Computed values

DFT-r2SCAN predicts that AlRu (Pm-3m, No. 221) (pure shear stress on the (112) plane in the [11-1] direction) (remark: run without spin, though a magnetic state lies lower at the highest stress) has a stiffness of the softest long-wavelength acoustic wave (at 14% shear strain) of 69.4 GPa and a stiffness of the softest long-wavelength acoustic wave (at 17.5% shear strain) of 58.7 GPa.
ωB97M-V//PBE0-D3(BJ) predicts that the gas-phase reaction Ti(NEt2)4 + NH3 → Ti(NH2)(NEt2)3 + HNEt2 (remark: not checked against measurements; the barrier from the reactants' complex may be much higher) has an activation enthalpy at 298 K (one step, from separated reactants) of 61.9 kJ/mol, a Gibbs energy of activation at 298 K and 1 bar (one step, from separated reactants) of 116 kJ/mol, a Gibbs energy of activation at 500 K and 1 bar (one step, from separated reactants) of 151 kJ/mol and a Gibbs energy of activation at 700 K and 1 bar (one step, from separated reactants) of 185 kJ/mol.
PBEsol at r2SCAN's lattice predicts that a N_Si-C_Si pair in diamond cubic Si (charge -1, C3v symmetry, local vibrational mode: the 2nd highest of 2, 2-fold degenerate) has a harmonic wavenumber (64-site cell, one k-point) of 672 cm-1.
DFT-r2SCAN gives a Zn atom (with a share of the trapped electrons; neighbours O at 1.94, 2.01 and 2.03 Å; nearest metal In at 2.53 Å; 4.33 Å from the defect) at interstitial H (charge -1; as a hydroxyl; nearest metals Zn at 2.6 Å, In at 2.7 Å, In at 2.7 Å, Zn at 2.9 Å and In at 2.9 Å) in a-InGaZnO (In:Ga:Zn = 2:1:2) (remark: not checked against measurements; a learned potential made the glass; it may ionize in a larger cell; metals trap two of the electrons, and in HSE06 such forms are almost never as stable as charge +1; without the cell's charged background, about 0.2 eV higher per unit of positive charge; with the core hole its sign may differ) an initial-state Zn 1s binding-energy shift (relative to its element's mean in the defect-free film) of 0.36 eV and an initial-state Zn 1s binding-energy shift (relative to the same atom without the defect) of 0.14 eV.
ωB97M-V/SMD//B3LYP-D4 gives the aqueous oxidation of the Si-Si bond of SiH2(OH)-SiH2BH3⁻ (a cluster model of boron-doped silicon) by HO2⁻ (3 further explicit waters, etchant at 1 mol/L, multistep oxidation) (remark: this method missed its lab check; continuum solvation is poor at so high a charge) an electronic energy of the reactant complex relative to the separated reactants of -50.1 kJ/mol, an electronic energy of the first transition state relative to the separated reactants (Si-O forms) of -32.6 kJ/mol, an electronic energy of the intermediate relative to the separated reactants (adduct) of -40.1 kJ/mol, an electronic energy of the second transition state relative to the separated reactants (Si-O forms, Si-Si breaks, O-O breaks and H transfer) of -12.5 kJ/mol and an electronic energy of the product complex relative to the separated reactants of -599.6 kJ/mol.
DFT-r2SCAN predicts that F substituting for S at the I2 intrinsic stacking fault on (0001) in CdS (P63mc, No. 186) (charge state +1) (remark: not checked against measurements) has a segregation energy (on the site nearest the fault plane, negative if bound, from the side of the polar fault on which the guest's energy is lower) of 0.047 eV and a segregation energy (on the lowest site near the fault, negative if bound, from the side of the polar fault on which the guest's energy is lower) of 0.000 eV.
r2SCAN+rVV10 gives polar o-ZrO2 with 3.12% of the cations replaced by Mg and 1.56% of the O sites left vacant as compensation (ε_biax = -3%, (001) film, one Zr31MgO63 SQS, monodomain, axes: 1 long, 3 along P (P = 0 in fluorite)) (remark: not checked against measurements) an elastic constant C44 of 85 GPa, an elastic constant C55 of 96 GPa and an elastic constant C66 of 140 GPa.
ωB97M-V without VV10//ωB97X-D3(BJ) predicts that gaseous Ge(SiH3)2 (name: bis(silyl)germanium) (remark: not checked against measurements) has a mean static electronic polarizability of 15.0 Å³.
binary-encounter-Bethe (BEB) theory on Hartree-Fock orbitals with an ωB97M-V threshold predicts that gaseous Ti(OEt)2 (name: diethoxotitanium) (remark: not checked against measurements; Hartree-Fock's electronic state may differ from DFT's) has an electron-impact ionization rate coefficient (Maxwellian electrons, kT = 2 eV) of 7.3e-16 m³/s, an electron-impact ionization rate coefficient (Maxwellian electrons, kT = 3 eV) of 4.1e-15 m³/s, an electron-impact ionization rate coefficient (Maxwellian electrons, kT = 5 eV) of 2.3e-14 m³/s and an electron-impact ionization rate coefficient (Maxwellian electrons, kT = 10 eV) of 1.2e-13 m³/s.
r2SCAN+rVV10 gives a free-standing ZrO2 slab (parent phase: polar orthorhombic Pca21, orientation: (001), cation layers: 2) (polar c axis, OH⁻ groups added to the positive face and H⁺ ions to the negative face, 1 of each per 27 Å² surface cell) (remark: not checked against measurements; it may have no barrier to the lower form; rough, as the bare film leaves this phase; only metastable) an energy change from the bare film (per pair of charges put on the faces, taking up H2O, negative if favorable) of -0.893 eV.
rev-vdW-DF2 predicts that the reaction CH2C(C)CH* → CH2C(C)C* + H* on Ru(10-15) (remark: this method missed its lab check) has an activation barrier from the adsorbed reactant of 0.54 eV.
LAK on r2SCAN geometries predicts that an O atom (bonded to 1 In and 2 Zn; 3.70 Å from the defect) at an O vacancy (charge +2; the missing O was bonded to 1 Ga and 3 Zn; nearest metals Zn at 1.8 Å, Ga at 2.0 Å, Zn at 2.8 Å, Zn at 2.8 Å and In at 3.5 Å) in underdense amorphous InGaZnO4 of density 5.24 g/cm³ (remark: such values missed their lab check; a learned potential made the glass; includes a lasting rearrangement of the glass) has a quadrupole coupling C_Q of ¹⁷O of 4.72 MHz.
harmonic transition-state theory on optB88-vdW//rev-vdW-DF2 gives the reaction Co(Cp)* → Co* + (Cp)* on Co/Si-terminated CoSi2(110) (remark: the same calculation in rev-vdW-DF2 missed its lab check on barriers) a log10 of the forward rate constant in s⁻¹ (200 °C) of 11.0, a log10 of the forward rate constant in s⁻¹ (300 °C) of 11.5, a log10 of the forward rate constant in s⁻¹ (400 °C) of 11.9 and a log10 of the backward rate constant in s⁻¹ (300 °C, per site at unit coverages) of 7.6.
DFT-r2SCAN gives a H_i-V_Si pair in sinoite (N2OSi2) (most favourable atomic arrangement for each defect charge) (remark: the supercell may bias an open shell's anisotropy; not checked against measurements) a lowest principal value of the elastic dipole (positive if it expands the crystal) (charge -2, Fermi level at the valence band top) of 1.2 eV, a middle principal value of the elastic dipole (positive if it expands the crystal) (charge -2, Fermi level at the valence band top) of 8.5 eV and a highest principal value of the elastic dipole (positive if it expands the crystal) (charge -2, Fermi level at the valence band top) of 12.2 eV.
PBE0-D3(BJ)//ωB97X-D3(BJ) gives the gas-phase dissociative ionization e⁻ + InF2Cl → InF2 + Cl⁺ + 2 e⁻ (remark: not checked against measurements) a thermochemical threshold energy at 0 K of 16.49 eV.
harmonic transition-state theory on optB88-vdW//rev-vdW-DF2 gives the reaction CH2C* → CHC* + H* on Si-terminated tetragonal WSi2(112) (remark: the same calculation in rev-vdW-DF2 missed its lab check on barriers; the surface itself rearranges) a log10 of the forward rate constant in s⁻¹ (200 °C) of 2.4, a log10 of the forward rate constant in s⁻¹ (300 °C) of 4.2 and a log10 of the forward rate constant in s⁻¹ (400 °C) of 5.5.
r2SCAN + spin-orbit coupling + Boltzmann transport with a constant relaxation time gives CuInY (P-62m, No. 189) (r²SCAN geometry) (remark: the same calculation in r2SCAN missed its lab check on Hall coefficients for a constant mean free path; so anisotropic that a polycrystal's value can lie far from the mean) an ordinary weak-field Hall coefficient at 295 K (negative if electron-like) (field along a) of 2.14 ×10⁻¹⁰ m³/C, an ordinary weak-field Hall coefficient at 295 K (negative if electron-like) (field along c) of 22.1 ×10⁻¹⁰ m³/C and an ordinary weak-field Hall coefficient at 295 K (negative if electron-like) (averaged over directions) of 8.79 ×10⁻¹⁰ m³/C.
PBE0-D3(BJ) predicts that the gas-phase reaction Li(OiPr) → Li(OH) + propene (remark: not checked against measurements) has a reaction enthalpy at 298 K of 73.9 kJ/mol and a reaction entropy at 298 K and 1 bar of 154 J/(mol K).
LC-ωPBE-D3(BJ)/SMD//B3LYP-D4 gives the aqueous cleavage of the As-O bond of As(OH)2-OAs(OH)2 (a cluster model of the native oxide of a III-V compound of As) by H2O2 (keeping its O-O bond) (3 additional explicit water molecules, 1 M etchant, associative pathway, not the lowest path found) (remark: this method missed its lab check) a Gibbs energy barrier at 25 °C (largest rise from the reactants or any minimum reached first) of 112.7 kJ/mol.
r2SCAN+rVV10//rev-vdW-DF2 gives CH3CHCH2* → CH3CHCH* + H* on Al/Ni-terminated NiAl(110) (remark: the same calculation in rev-vdW-DF2 missed its lab check) an activation barrier from the adsorbed reactant of 0.68 eV and an energy of the transition state relative to the gas-phase reactant of 0.12 eV.
ωB97M-V//ωB97X-D3(BJ) gives the gas-phase dissociative ionization e⁻ + BCl3(thf) → BCl2(thf)⁺ + Cl + 2 e⁻ (thf: tetrahydrofuran) (remark: not checked against measurements) a thermochemical threshold energy at 0 K of 9.84 eV.
DFT-r2SCAN gives a V_N-Si_Al pair in w-AlN (most favourable atomic arrangement for each defect charge) (remark: not checked against measurements) a transition level above valence band (0/-1) of 4.11 eV, a pressure coefficient of the transition level's height above the valence band (0/-1) of 7 meV/GPa and a pressure coefficient of the transition level's depth below the conduction band (0/-1) of 35 meV/GPa.
r2SCAN with half a core hole predicts that an O atom (neighbours In at 2.13 Å (which has 6 O), In at 2.15 Å (5 O), In at 2.18 Å (6 O), In at 2.43 Å (5 O); 3.04 Å from the defect) at an O vacancy (charge +2; the missing O was bonded to 3 In; nearest metals In at 2.1 Å, In at 2.5 Å, In at 3.3 Å, In at 3.4 Å and In at 3.5 Å) in amorphous In2O3 (broadening width 1 eV, energies corrected to reproduce the experimental peak in ZnO) (remark: not checked against measurements; a learned potential made the glass; includes a lasting rearrangement of the glass) has a peak cross-section of the O K-edge absorption (1st of 3 peaks) of 1.10 Mb, a peak cross-section of the O K-edge absorption (2nd of 3 peaks) of 1.02 Mb and a peak cross-section of the O K-edge absorption (3rd of 3 peaks) of 0.39 Mb.
r2SCAN+rVV10 gives a free-standing (110) film of 8 cation layers cut from polar orthorhombic (Pca21) HfO2 (polar axis c, 2×1 cell, bare) (remark: not checked against measurements) a mean bond length in cation layer 1 (counted from the surface, mean of both faces) of 2.061 Å, a mean bond length in cation layer 2 (counted from the surface, mean of both faces) of 2.126 Å, a mean bond length in cation layer 3 (counted from the surface, mean of both faces) of 2.126 Å and a mean bond length in cation layer 4 (counted from the surface, mean of both faces) of 2.131 Å.